We ran PBEsol on orthorhombic TaVGe (Fmmm, no. 69) (on the lattice of TaNbGe) and found that its electronic DOS in a window of about ±0.2 eV centered on the Fermi energy is 0.984 states/eV per atom, its ħω_p (directional average) is 3.094 eV and its ρ0λ averaged over transport directions is 13.44 10⁻¹⁶ Ω m².
When cubic NiSiGe (F-43m, no. 216) is calculated with PBEsol, the electronic DOS in a window of about ±0.2 eV centered on the Fermi energy is 0.330 states/eV per atom, the mean magnitude of the group velocity on the Fermi surface is 7.469 10⁵ m/s, the isotropic shear modulus μ (Hill approximation) is 41.90 GPa, the aggregate Young's modulus Y (VRH) is 114.2 GPa, the C11 is 180.5 GPa and the C12 is 117.6 GPa.
We ran r2SCAN on orthorhombic Co3Al2Ge2 (Immm, no. 71) (+0.5% biaxial strain in the (100) plane) and found that its electronic DOS in a window of about ±0.2 eV centered on the Fermi energy is 0.408 states/eV per atom, its energy relative to the unstrained structure is 0.524 meV atom⁻¹ and its direction-averaged in-plane stress σip (positive for tension) is 1.446 GPa.
We ran HSE12s on tetragonal SrAgZnSi2 (I-4m2, no. 119) and found that its electronic DOS in a window of about ±0.2 eV centered on the Fermi energy is 0.180 states/eV per atom, its isotropic shear modulus μ (Hill approximation) is 52.18 GPa, its aggregate Young's modulus Y (VRH) is 125.2 GPa, its C11 is 133.3 GPa, its C12 is 28.95 GPa and its C13 is 40.17 GPa.
When tetragonal CoSi2 (P4/mmm, no. 123) is calculated with OFR2, the electronic DOS in a window of about ±0.2 eV centered on the Fermi energy is 0.506 states/eV per atom, the mean magnitude of the group velocity on the Fermi surface is 3.157 10⁵ m/s, the spin polarization near the Fermi level is -52.49 % and the largest on-site spin moment is 0.287 μ_B.
We ran HISS+SOC on TiRuCN (R-3m) and found that its electronic DOS in a window of about ±0.2 eV centered on the Fermi energy is 0.100 states/eV per atom.
When tetragonal Ba3Al2Zn (P4/mmm, no. 123) is calculated with optB86b-vdW, the electronic DOS in a window of about ±0.2 eV centered on the Fermi energy is 0.846 states/eV per atom.
When tetragonal NiRh4Al5 (P4/m, no. 83) is calculated with LDA, the electronic DOS in a window of about ±0.2 eV centered on the Fermi energy is 0.415 states/eV per atom.